Relaxed structures from a DFT study of interstitial Be at the Ga core of the 30° Shockley partial in GaSb (F-43m)

They can include metastable forms and reference structures, such as a clean host or a free molecule. Learned potentials proposed many of the starting structures, and made any amorphous part.

The defect in the dipole's cell (BeGa288Sb288, charge +1, net moment 1 μB), relaxed in r2SCAN:
577
Lattice="23.1983 -21.2788 1.0439 21.9976 21.2788 -0.9209 0 0 17.3492" pbc="T T T"
Sb 13.52 10.173 -0.372
Ga 31.076 11.07 -0.323
Sb 18.605 6.636 -0.193
Sb 26.122 6.635 -0.176
Ga 21.113 7.515 -0.165
Ga 28.61 7.526 -0.246
Sb 21.086 10.169 -0.174
Sb 28.589 10.172 -0.238
Ga 16.044 11.05 -0.238
Ga 23.591 11.051 -0.175
Sb 16.073 13.714 -0.205
Ga 26.094 14.593 -0.168
Ga 18.669 3.984 -0.126
Sb 23.595 13.706 -0.133
Ga 18.596 14.593 -0.137
Sb 26.122 17.247 -0.085
Ga 23.824 0.437 0.044
Sb 18.665 17.251 -0.049
Ga 21.186 18.154 -0.025
Ga 16.462 0.448 0.06
Sb 14.019 -0.484 0.152
Ga 14.041 -3.146 0.306
Ga 29.111 -3.085 0.3
Sb 31.701 -7.495 0.46
Ga 11.614 -6.826 0.498
Sb 11.632 -4.214 0.509
Sb 9.082 -7.579 0.636
Ga 34.205 -6.524 0.602
Sb 34.198 -3.816 0.571
Ga 6.611 -3.131 0.772
Sb 6.65 -0.453 0.934
Ga 36.775 -3.073 0.952
Ga 4.214 0.481 1.046
Sb 44.597 -0.458 1.178
Ga 42.124 0.449 1.239
Sb 4.567 3.122 1.306
Sb 36.962 -0.423 1.399
Ga 7.122 3.987 1.378
Sb 7.18 6.648 1.485
Ga 37.317 4.043 1.607
Sb 37.349 6.685 1.645
Ga 9.717 7.494 1.701
Sb 32.369 -0.38 1.809
Sb 12.36 3.042 1.835
Sb 34.814 3.21 1.821
Ga 32.361 7.573 1.78
Sb 32.344 10.209 1.817
Ga 12.262 11.079 1.771
Sb 14.812 6.631 1.871
Sb 29.875 6.674 1.917
Sb 17.312 10.173 1.943
Ga 27.336 11.048 1.942
Sb 10.367 -0.675 2.004
Sb 27.439 3.104 2.047
Ga 14.866 3.972 1.953
Ga 29.9 4.03 1.97
Sb 22.369 6.629 2.012
Ga 17.328 7.515 1.961
Ga 24.867 7.513 1.996
Sb 24.84 10.165 1.99
Ga 19.827 11.053 1.993
Sb 19.843 13.711 2.034
Sb 27.332 13.696 1.981
Ga 22.353 14.598 2.048
Ga 27.611 0.455 2.149
Sb 19.938 3.092 2.066
Ga 22.436 3.977 2.07
Sb 22.405 17.254 2.137
Ga 24.911 18.154 2.112
Sb 25.127 -0.452 2.205
Ga 20.094 0.444 2.24
Ga 22.771 -17.26 2.345
Sb 17.609 -0.451 2.29
Ga 12.736 0.435 2.264
Sb 20.266 -18.165 2.374
Sb 22.838 -14.605 2.428
Ga 25.35 -13.717 2.443
Ga 22.836 -6.641 2.446
Sb 22.777 -3.986 2.375
Ga 17.758 -3.103 2.398
Ga 25.279 -3.104 2.382
Ga 17.848 -13.713 2.488
Sb 17.854 -11.063 2.518
Sb 25.38 -11.056 2.478
Ga 20.354 -10.178 2.474
Ga 27.898 -10.17 2.53
Sb 20.334 -7.524 2.459
Sb 27.906 -7.504 2.509
Ga 15.319 -6.661 2.536
Sb 15.277 -4.008 2.484
Sb 30.441 -3.927 2.524
Ga 34.767 0.653 2.484
Ga 30.429 -6.605 2.604
Ga 10.34 -3.264 2.615
Sb 32.944 -11.104 2.7
Ga 12.854 -10.217 2.655
Sb 12.839 -7.577 2.691
Sb 35.486 -7.523 2.775
Ga 7.828 -6.712 2.823
Ga 32.956 -2.931 2.774
Sb 7.844 -4.071 2.886
Ga 38.016 -6.669 3.002
Ga 8.11 0.452 2.994
Sb 38.082 -4.007 3.09
Ga 40.625 -3.134 3.175
Sb 3.048 -0.457 3.218
Ga 0.575 0.457 3.284
Sb 40.896 -0.476 3.392
Ga 38.437 0.404 3.488
Sb 8.432 3.066 3.532
Sb 38.546 3.086 3.719
Ga 36.119 7.562 3.835
Ga 10.998 3.88 3.928
Sb 10.995 6.57 3.903
Be 33.387 -0.697 3.966
Ga 33.607 4.187 3.959
Sb 33.592 6.79 3.963
Ga 13.517 7.49 4.016
Sb 13.521 10.167 3.972
Ga 31.094 11.057 4.013
Sb 31.184 3.142 4.11
Sb 18.596 6.629 4.146
Ga 28.621 7.539 4.098
Sb 28.594 10.184 4.101
Ga 16.042 11.051 4.103
Sb 16.069 13.717 4.139
Ga 31.225 0.486 4.19
Sb 16.149 3.088 4.165
Sb 23.701 3.091 4.249
Ga 18.662 3.974 4.215
Ga 26.185 3.985 4.215
Sb 26.132 6.637 4.161
Ga 21.105 7.512 4.174
Sb 21.085 10.167 4.163
Ga 23.591 11.054 4.164
Sb 23.604 13.711 4.203
Ga 18.59 14.594 4.209
Ga 26.107 14.599 4.169
Sb 26.158 17.257 4.249
Sb 18.648 17.252 4.306
Ga 21.165 18.152 4.321
Sb 21.389 -0.451 4.394
Sb 28.805 -0.472 4.366
Ga 16.292 0.444 4.429
Ga 23.87 0.441 4.363
Sb 23.998 -18.16 4.508
Ga 26.52 -17.262 4.526
Ga 21.513 -3.103 4.532
Sb 13.792 -0.478 4.546
Ga 19.032 -17.269 4.562
Sb 19.085 -14.613 4.638
Sb 26.594 -14.606 4.616
Ga 21.587 -13.722 4.605
Sb 21.603 -11.065 4.639
Ga 24.11 -10.182 4.641
Sb 24.095 -7.526 4.624
Ga 19.081 -6.645 4.628
Sb 19.022 -3.993 4.564
Sb 26.548 -3.993 4.579
Ga 14.013 -3.127 4.646
Ga 29.062 -3.123 4.621
Ga 29.118 -13.73 4.686
Sb 29.157 -11.067 4.713
Ga 16.61 -10.182 4.697
Sb 16.587 -7.533 4.689
Ga 26.607 -6.651 4.657
Sb 14.123 -11.085 4.789
Ga 31.683 -10.197 4.843
Sb 31.707 -7.523 4.798
Ga 11.55 -6.651 4.845
Sb 11.526 -3.982 4.861
Sb 34.341 -4.018 4.891
Sb 9.075 -7.574 4.974
Ga 34.253 -6.685 4.954
Ga 6.67 -3.143 5.103
Sb 6.914 -0.477 5.211
Ga 34.933 0.652 5.188
Ga 36.864 -3.125 5.29
Ga 4.415 0.454 5.336
Sb 44.509 -0.458 5.551
Ga 42.032 0.448 5.631
Sb 4.593 3.11 5.632
Sb 37.214 -0.488 5.667
Ga 7.136 3.977 5.696
Sb 7.19 6.641 5.81
Ga 37.341 4.043 5.901
Sb 34.857 3.172 6.019
Sb 37.358 6.684 5.981
Ga 9.723 7.489 6.034
Ga 12.271 11.047 6.134
Sb 12.319 3.023 6.193
Sb 14.798 6.613 6.218
Ga 32.351 7.577 6.169
Sb 32.341 10.211 6.177
Ga 14.845 3.948 6.299
Ga 29.909 4.002 6.274
Sb 22.371 6.629 6.347
Sb 29.874 6.653 6.254
Ga 17.318 7.502 6.3
Ga 24.869 7.511 6.33
Sb 17.31 10.163 6.28
Sb 24.838 10.163 6.327
Ga 19.825 11.046 6.33
Ga 27.334 11.043 6.284
Sb 27.325 13.69 6.327
Sb 32.744 -0.478 6.386
Sb 19.942 3.091 6.401
Sb 27.438 3.096 6.388
Ga 22.438 3.977 6.408
Sb 19.848 13.704 6.369
Ga 22.357 14.597 6.381
Ga 24.92 18.161 6.435
Ga 20.12 0.443 6.536
Ga 27.565 0.446 6.521
Sb 22.415 17.254 6.465
Sb 17.642 -0.456 6.56
Sb 25.093 -0.459 6.562
Sb 20.247 -18.166 6.72
Ga 22.757 -17.264 6.689
Sb 22.768 -3.991 6.718
Ga 17.759 -3.108 6.721
Ga 25.268 -3.11 6.723
Sb 22.827 -14.609 6.768
Ga 17.853 -13.713 6.821
Ga 25.338 -13.719 6.783
Sb 25.37 -11.062 6.815
Ga 20.353 -10.179 6.814
Sb 20.329 -7.526 6.802
Sb 27.888 -7.525 6.842
Ga 22.831 -6.645 6.787
Sb 15.279 -4.014 6.802
Sb 30.384 -3.98 6.83
Ga 12.568 0.419 6.765
Sb 17.854 -11.063 6.857
Ga 27.888 -10.186 6.869
Ga 15.324 -6.666 6.86
Ga 30.411 -6.647 6.932
Ga 32.932 -3.131 6.922
Sb 32.947 -11.112 7.04
Ga 12.852 -10.224 6.956
Sb 12.842 -7.585 6.955
Ga 10.309 -3.26 7.14
Sb 35.504 -7.566 7.156
Ga 7.821 -6.723 7.168
Sb 7.82 -4.085 7.26
Ga 38.021 -6.674 7.359
Sb 38.082 -4.008 7.479
Ga 40.613 -3.121 7.537
Sb 3.104 -0.448 7.479
Ga 7.936 0.477 7.5
Ga 0.628 0.459 7.562
Sb 10.289 -0.668 7.753
Sb 40.762 -0.454 7.792
Ga 38.278 0.489 7.937
Sb 8.392 3.088 7.89
Sb 38.508 3.144 8.075
Sb 10.985 6.574 8.248
Ga 36.11 7.561 8.17
Ga 10.975 3.89 8.28
Ga 33.64 3.986 8.27
Sb 33.629 6.648 8.279
Sb 13.528 10.153 8.327
Sb 31.163 3.128 8.438
Ga 13.513 7.481 8.366
Ga 28.615 7.513 8.433
Sb 28.59 10.163 8.437
Ga 16.049 11.041 8.443
Ga 31.075 11.068 8.352
Sb 16.166 3.085 8.502
Ga 18.667 3.983 8.549
Sb 18.602 6.636 8.482
Sb 26.123 6.63 8.499
Ga 21.11 7.515 8.51
Sb 21.084 10.169 8.502
Ga 23.589 11.053 8.501
Sb 16.082 13.706 8.481
Sb 23.593 13.708 8.543
Ga 18.602 14.592 8.543
Ga 26.091 14.598 8.506
Ga 31.321 0.489 8.551
Sb 23.699 3.086 8.588
Ga 26.186 3.979 8.555
Sb 18.673 17.25 8.637
Sb 26.121 17.251 8.59
Sb 21.337 -0.452 8.742
Sb 28.863 -0.473 8.668
Ga 16.46 0.448 8.734
Ga 23.824 0.434 8.713
Ga 21.19 18.155 8.655
Sb 24.009 -18.16 8.837
Sb 14.018 -0.484 8.826
Ga 19.019 -17.265 8.908
Ga 26.531 -17.264 8.852
Sb 26.6 -14.608 8.944
Ga 21.582 -13.723 8.946
Sb 19.005 -3.991 8.903
Sb 26.552 -3.995 8.911
Ga 21.498 -3.104 8.871
Sb 19.079 -14.61 8.98
Ga 29.126 -13.74 9.017
Sb 21.604 -11.067 8.978
Sb 29.158 -11.073 9.048
Ga 16.596 -10.188 9.035
Ga 24.11 -10.184 8.981
Sb 16.57 -7.536 9.03
Sb 24.097 -7.528 8.962
Ga 26.607 -6.652 8.993
Ga 19.065 -6.645 8.968
Ga 14.041 -3.146 8.98
Ga 29.065 -3.12 8.954
Sb 14.097 -11.069 9.125
Sb 31.696 -7.517 9.134
Ga 31.683 -10.195 9.179
Ga 11.613 -6.828 9.173
Sb 11.631 -4.215 9.183
Sb 34.253 -3.92 9.181
Sb 9.082 -7.581 9.31
Ga 34.221 -6.605 9.259
Ga 6.611 -3.13 9.448
Ga 36.795 -3.051 9.629
Sb 6.648 -0.453 9.61
Ga 4.212 0.481 9.721
Sb 44.591 -0.456 9.854
Ga 42.115 0.448 9.919
Sb 4.566 3.122 9.982
Sb 36.943 -0.4 10.074
Ga 7.122 3.988 10.053
Sb 7.179 6.649 10.161
Ga 37.318 4.061 10.285
Sb 37.356 6.697 10.323
Ga 9.717 7.494 10.379
Ga 32.361 7.558 10.449
Sb 12.36 3.041 10.512
Sb 34.833 3.219 10.477
Sb 32.345 10.198 10.486
Ga 12.259 11.085 10.459
Ga 14.867 3.969 10.634
Ga 29.933 3.984 10.646
Sb 14.814 6.627 10.559
Sb 29.883 6.64 10.585
Ga 17.33 7.512 10.639
Sb 17.315 10.17 10.624
Ga 27.334 11.054 10.608
Sb 10.367 -0.676 10.679
Sb 32.533 -0.452 10.749
Sb 19.936 3.09 10.74
Sb 27.452 3.091 10.72
Ga 22.433 3.975 10.743
Sb 22.368 6.628 10.685
Ga 24.866 7.512 10.668
Sb 24.84 10.164 10.662
Ga 19.828 11.053 10.671
Sb 19.845 13.71 10.714
Sb 27.331 13.7 10.652
Ga 22.354 14.599 10.725
Ga 27.596 0.439 10.829
Sb 22.408 17.255 10.816
Ga 24.912 18.156 10.789
Sb 25.114 -0.458 10.876
Ga 12.736 0.434 10.94
Ga 20.092 0.442 10.911
Ga 22.765 -17.264 11.021
Sb 22.771 -3.989 11.05
Sb 17.608 -0.453 10.962
Sb 20.26 -18.166 11.051
Sb 22.833 -14.61 11.103
Ga 25.345 -13.726 11.118
Ga 20.354 -10.176 11.148
Sb 20.332 -7.524 11.133
Ga 22.833 -6.643 11.121
Ga 17.759 -3.106 11.073
Ga 25.272 -3.109 11.057
Ga 17.852 -13.706 11.164
Sb 17.856 -11.058 11.192
Sb 25.37 -11.068 11.152
Ga 27.886 -10.19 11.204
Sb 27.879 -7.53 11.18
Ga 15.318 -6.664 11.21
Sb 15.277 -4.01 11.158
Sb 30.354 -3.985 11.174
Ga 32.864 -3.068 11.249
Ga 12.852 -10.222 11.328
Ga 30.396 -6.648 11.272
Ga 10.34 -3.264 11.289
Ga 34.813 0.705 11.3
Sb 32.943 -11.104 11.379
Sb 12.838 -7.581 11.364
Sb 35.484 -7.513 11.464
Ga 7.829 -6.713 11.498
Sb 7.845 -4.071 11.561
Ga 38.017 -6.663 11.677
Ga 8.111 0.453 11.669
Sb 38.075 -4.001 11.771
Ga 40.621 -3.129 11.854
Sb 3.046 -0.455 11.894
Ga 0.573 0.458 11.959
Sb 40.889 -0.473 12.075
Ga 38.425 0.396 12.172
Sb 8.433 3.068 12.208
Sb 38.539 3.087 12.396
Ga 36.114 7.565 12.51
Ga 10.999 3.882 12.604
Ga 33.619 4.181 12.63
Sb 10.995 6.573 12.58
Sb 33.591 6.785 12.635
Ga 13.514 7.501 12.698
Ga 28.617 7.55 12.743
Sb 13.516 10.183 12.658
Ga 31.098 11.052 12.684
Sb 16.152 3.083 12.842
Sb 31.201 3.104 12.792
Sb 18.599 6.627 12.822
Sb 26.134 6.635 12.829
Ga 21.107 7.51 12.849
Sb 21.088 10.166 12.838
Sb 28.593 10.192 12.762
Ga 16.041 11.057 12.779
Ga 23.593 11.054 12.837
Sb 16.063 13.723 12.817
Ga 26.109 14.6 12.843
Ga 31.255 0.42 12.909
Sb 23.702 3.091 12.919
Ga 18.663 3.972 12.891
Ga 26.188 3.982 12.881
Sb 23.606 13.71 12.878
Ga 18.586 14.596 12.886
Sb 26.161 17.258 12.923
Sb 28.793 -0.457 13.04
Ga 23.86 0.441 13.033
Sb 18.643 17.254 12.983
Ga 21.162 18.154 12.998
Sb 21.383 -0.452 13.067
Ga 16.295 0.44 13.105
Sb 23.996 -18.158 13.184
Ga 19.023 -17.268 13.239
Ga 26.52 -17.26 13.202
Sb 19.024 -3.993 13.24
Ga 21.516 -3.103 13.211
Sb 13.794 -0.48 13.22
Sb 19.086 -14.612 13.313
Sb 26.595 -14.603 13.292
Ga 21.586 -13.722 13.281
Sb 21.602 -11.065 13.315
Ga 24.109 -10.183 13.317
Sb 24.092 -7.527 13.3
Ga 26.603 -6.652 13.333
Ga 19.082 -6.645 13.304
Sb 26.545 -3.996 13.252
Ga 14.014 -3.128 13.321
Ga 29.048 -3.1 13.299
Ga 29.12 -13.725 13.362
Sb 29.158 -11.06 13.388
Ga 16.61 -10.179 13.372
Sb 16.588 -7.532 13.364
Sb 14.123 -11.083 13.463
Ga 31.684 -10.18 13.518
Sb 31.701 -7.501 13.468
Ga 11.551 -6.652 13.518
Sb 11.527 -3.983 13.535
Sb 34.243 -3.868 13.507
Sb 9.077 -7.578 13.647
Ga 34.219 -6.561 13.587
Ga 6.672 -3.143 13.778
Ga 34.892 0.708 13.813
Ga 36.82 -3.084 13.939
Sb 6.915 -0.476 13.885
Ga 4.416 0.456 14.011
Sb 44.508 -0.456 14.229
Ga 42.031 0.451 14.307
Sb 4.595 3.113 14.307
Sb 37.169 -0.46 14.351
Ga 7.138 3.982 14.372
Sb 7.192 6.648 14.485
Ga 37.345 4.069 14.576
Sb 34.874 3.203 14.715
Sb 37.367 6.703 14.655
Ga 9.725 7.501 14.709
Ga 32.356 7.579 14.84
Ga 12.252 11.116 14.797
Sb 12.321 3.023 14.867
Ga 29.893 4.063 14.889
Sb 14.8 6.613 14.891
Sb 29.862 6.699 14.907
Sb 32.345 10.214 14.852
Sb 32.724 -0.373 15.017
Ga 14.847 3.947 14.973
Sb 22.374 6.628 15.021
Ga 17.32 7.504 14.974
Ga 24.872 7.511 15
Sb 17.311 10.165 14.954
Sb 24.84 10.162 14.999
Ga 19.827 11.046 15.004
Ga 27.336 11.042 14.952
Sb 19.848 13.704 15.043
Sb 27.327 13.69 14.999
Sb 19.944 3.091 15.076
Sb 27.44 3.105 15.055
Ga 22.44 3.976 15.08
Ga 22.357 14.596 15.055
Sb 22.416 17.253 15.138
Ga 24.922 18.16 15.11
Sb 17.644 -0.458 15.237
Sb 25.075 -0.455 15.235
Ga 20.121 0.443 15.213
Ga 27.539 0.451 15.181
Sb 20.246 -18.163 15.394
Ga 22.756 -17.261 15.365
Sb 22.829 -14.605 15.444
Sb 22.777 -3.987 15.397
Ga 17.761 -3.109 15.397
Ga 25.28 -3.104 15.405
Ga 12.569 0.418 15.44
Ga 17.86 -13.7 15.495
Ga 25.34 -13.714 15.459
Sb 17.86 -11.053 15.533
Sb 25.373 -11.056 15.49
Ga 20.358 -10.172 15.489
Ga 27.891 -10.175 15.545
Sb 20.334 -7.521 15.478
Sb 27.893 -7.512 15.519
Ga 15.326 -6.664 15.535
Ga 22.836 -6.641 15.465
Sb 15.281 -4.012 15.478
Sb 30.385 -3.95 15.503
Ga 12.854 -10.219 15.63
Sb 12.843 -7.581 15.63
Ga 30.413 -6.62 15.608
Ga 32.893 -3 15.607
Sb 32.945 -11.095 15.714
Sb 35.464 -7.473 15.811
Ga 7.823 -6.725 15.84
Ga 10.311 -3.26 15.814
Sb 7.822 -4.086 15.933
Ga 38.004 -6.653 16.026
Sb 38.049 -3.99 16.13
Ga 40.592 -3.116 16.204
Sb 3.106 -0.449 16.153
Ga 0.632 0.46 16.236
Ga 7.938 0.478 16.174
Sb 10.29 -0.669 16.427
Sb 40.761 -0.451 16.47
Ga 38.275 0.489 16.592
Sb 8.393 3.09 16.564
Sb 38.508 3.143 16.743
Ga 36.117 7.576 16.843
Ga 31.228 0.692 16.933
Ga 33.652 4.016 16.937
Sb 10.985 6.578 16.919
Ga 10.977 3.893 16.952
Sb 33.635 6.673 16.966
Ga 13.51 7.496 17.027
Sb 31.132 3.285 17.083
Sb 16.169 3.084 17.175
Ga 26.184 3.986 17.22
Sb 28.865 -0.434 17.324
Sb 23.699 3.088 17.262
Sb 21.339 -0.45 17.421
Sb 24.012 -18.158 17.511
Ga 26.533 -17.26 17.526
Ga 21.501 -3.101 17.547
Ga 19.02 -17.263 17.585
Sb 26.603 -14.603 17.619
Ga 21.585 -13.718 17.622
Sb 24.11 -7.516 17.638
Ga 19.068 -6.642 17.644
Sb 19.009 -3.988 17.58
Sb 26.585 -3.969 17.596
Sb 19.081 -14.607 17.654
Ga 29.129 -13.732 17.693
Sb 21.609 -11.061 17.653
Sb 29.162 -11.063 17.723
Ga 16.6 -10.181 17.71
Ga 24.117 -10.174 17.657
Sb 16.573 -7.531 17.706
Ga 26.623 -6.631 17.673
Sb 14.101 -11.058 17.801
Ga 31.685 -10.177 17.855
